First-principles data

Formula & Space group & System & Theory & Isomer shift against a source in SmPd3 (Gd) [mm/s] & Quadrupole coupling (Gd) [mm/s] & Field gradient Vzz (Gd) [×10²¹ V/m²] & Field gradient's asymmetry (Gd) \\
\hline
gadolinium tungstate & #60 & 155Gd Mössbauer effect & r2SCAN meta-GGA & 0.54 & 1.91 & 4.34 & 0.27 \\
Tl9GdSe6 & I4/m & 155Gd Mössbauer spectrum & r²SCAN+rVV10 & 0.51 & -3.04 & -6.91 & 0.00 \\